tetragonal stannic sulfide (SnS2) (I-42d, No. 122), (110)-oriented surface, 10.1 Å slab; r²SCAN; surface energy 0.6 J/m²
CaMgP (I4/mmm), (100) surface, 10.2 Å film; r²SCAN; surface energy 1.1 J/m²